Computed values

Q: What does r2SCAN+rVV10 with PBEsol's Born charges and ε∞ give for a (100) superlattice of anatase TiO2 and SiO2 (3 and 1 cation planes in turn, stress-free, space group Pmma, the ideal anatase cell's axes, single domain at 0 K and fixed strain) (remark: this method missed its lab check)?
A: The effective dielectric permittivity across the layers for a field swing of ±1 MV/cm is 30.5, the field-induced out-of-plane polarization at 1 MV/cm is 2.61 μC/cm² and the capacitive energy density with an electric field of 1 MV/cm across the layers is 1.30 J/cm³.

Task: estimate the HSE06 on r2SCAN geometries result for an O atom (bonded to 4 In at 2.08 to 2.47 Å) in amorphous In-Zn oxide (In:Zn = 5:1) (defect-free, quenched sample 6) (remark: such values missed their lab check; a learned potential made the glass).
Answer: NQCC C_Q for ¹⁷O -3.54 MHz

Q: What does rev-vdW-DF2 give for an ordered monolayer of the alcohol C10H5F17O (R-OH → RO* + ½ H2, R = 1H,1H,2H,2H-perfluorodecyl) on bare Pt(111) surface (2.5 molecules per nm², 1 per cell) (remark: this kind of calculation missed its lab check; such tilts were far too large)?
A: The cant angle of the chains from the surface normal is 52 °.

Q: What does harmonic transition-state theory on r2SCAN+rVV10//rev-vdW-DF2 give for SiH₄* → SiH₃* + H* on the Si-terminated NbSi₂(101̄2) surface with 3.9 N(CH₃)₂/nm² preadsorbed (1.53 nm² cell) (remark: the same calculation in rev-vdW-DF2 missed its lab check on clean surfaces' barriers; the layer rearranges into a higher form than its reference, and a lower one may exist)?
A: The lg(k_rev/s⁻¹) at 300 °C, site-normalised, unit coverages is 7.5.